DFT results

Ta2SnKO6 [No. 225] was studied in r²SCAN, where its E_f equals -2.54 eV per atom.
Within PET-OMAD-S (machine-learned potential), Ca2ZnNSb [P21/m] (-0.5% biaxial strain in the (100) plane) is found to have an E_strain of 0.351 meV atom⁻¹ and an average in-plane normal stress (+ tensile, − compressive) of -0.528 GPa.
1T-niobium disulphide was studied in PBEsol+DMFT, where its largest long-lived d-shell local moment in the paramagnetic state equals 0.168 μB, its largest instantaneous d-shell moment m_inst equals 1.675 μB and its effective mass enhancement equals 1.116.
Within HSE06, ZrGeO4 [P4/nbm] is found to have a calculated direct gap E_g,dir of 5.469 eV.